* gallium aluminum antimonide (Ga₅Al₂Sb₇) in I4̄m2: HSE06 theoretical band gap 1.05 eV
* sodium tantalum fluoride (NaTaF₆) in Fm3̄m, +2% biaxial strain in the (111) plane: DD-r²SCANH theoretical band gap 13.10 eV
* silver tungsten bromide (Ag₂WBr₆) in R3̄, -0.75% biaxial strain in the (0001) plane: r²SCAN-L theoretical band gap 0.00 eV
* intermetallic WPtNi₂Al₄ in R3m, +1.5% uniaxial strain along [11-20]: PBEsol theoretical band gap 0.00 eV
* HfSi₅CGe₅ in P3m1: LDA theoretical band gap 0.00 eV
* PtSnSe3 in C2/m: HSE06 theoretical band gap 1.58 eV
* Li2MgF4 in Cmmm: ωB97X theoretical band gap 15.26 eV
* Bi3SbTe6 in R3m: HSE06 theoretical band gap 0.72 eV
* intermetallic TaCu₂Al in P6₃/mmc: HSE06 theoretical band gap 0.00 eV
* barium yttrium gold oxide (Ba₂YAuO₆) in P4/mmm, P4/mmm order with 67% unlike pairs: r²SCAN+D3(BJ)-ATM theoretical band gap 0.00 eV
* zirconium silicide (ZrSi₃) in Pm3̄m: LDA theoretical band gap 0.00 eV
* PdS₂O₅ in C2/c, +2.4% biaxial strain in the (010) plane: r²SCANh theoretical band gap 2.06 eV
* barium cadmium indium silicide (Ba₂Cd₄InSi₃) in P4̄m2, on the lattice of Ba2Ag4InSi3: HSE06 theoretical band gap 0.00 eV
* γ-InSe, -1.2% biaxial strain in the (10-10) plane: HSE06+D3 theoretical band gap 1.19 eV [lab value: unstrained InSe (γ, R3m): band gap 1.25 eV (single crystal, 298 K, PL peak energy, exfoliated multilayer flake about 20 nm thick, photoluminescence)]
* Mg₂In₂S₃Te₂ in P3̄m1: LDA theoretical band gap 1.11 eV
* B8 MgTe, +1% uniaxial strain along [1-100]: HLE17 theoretical band gap 1.48 eV [lab value: unstrained MgTe (phase not stated): band gap 3.49 eV]